DFT results

A sheet of CrV₂S₆ (space group C2/m, No. 12) (2 layers) was studied in DFT-LDA (remark: doubtful: the cells may differ in a second way, such as a distortion that only some of them made, so their differences needn't come from the stated change), where its magnetic moment equals 0.20 μB/atom. Within DFT (PBEsol), Ni₇Pt₅ (space group C2/m, No. 12) is found to have a lowest ω_opt(Γ) (< 0 if imaginary) of 77.39 1/cm.